First-principles data

| crystal | symmetry | functional | intrinsic resistivity at 300 K [micro-ohm cm] |
|---|---|---|---|
| Mg2TiB6 | P6/mmm | PBEsol | 9.1 |
| intermetallic Hf2TcRh | Fm-3m | r2SCAN | 9.8 |
| NaCa2Rh2H9 | P-3m1 | r2SCAN | 35.6 |
| Th2SbP | R-3m | r2SCAN | 37.8 |
| lithium hydride Li2H | P-3m1 | PBEsol | 15.4 |
| ZrNiAl-type LaPdSn | - | r2SCAN | 47.1 |
| PdZnBi | F-43m | PBEsol | 14.0 |
| LaTiSn3 | P63/mmc | r2SCAN | 41.0 |